DFT results

Zn5MgSTe5 in P3m1 by r2SCAN -> single-crystal elastic constant C13 28.36 GPa, single-crystal elastic constant C33 100.9 GPa, single-crystal elastic constant C44 17.36 GPa, Poisson's ratio (Voigt–Reuss–Hill average) 0.309, polycrystalline longitudinal elastic wave velocity vl 3.923 km/s, transverse sound velocity vt of the polycrystalline aggregate 2.061 km/s
ZrHfS4, nanosheet, uniaxial strain of +3% in the sheet plane, transverse to the shortest primitive vector by GLLB-SC (remark: doubtful) -> average electron effective mass 0.52 m_0
Ga7P6As in R3m by GFN1-xTB (tight binding) -> polycrystalline shear modulus in the Voigt-Reuss-Hill approximation 37.81 GPa, isotropic Young's modulus in the Voigt–Reuss–Hill (VRH) scheme 95.44 GPa, single-crystal elastic constant C11 123.3 GPa, single-crystal elastic constant C12 42.21 GPa, single-crystal elastic constant C13 34.53 GPa, single-crystal elastic constant C33 132.0 GPa
Zr3HfS8 in C222 by r2SCAN -> density 4.104 g/cc, mean nearest-neighbour (NN) spacing 2.530 angstrom, unit-cell parameter a 7.163 angstrom, b 11.18 angstrom, lattice parameter c 7.163 angstrom, ⟨dNN⟩ (S site, 3-fold coordination) 2.542 angstrom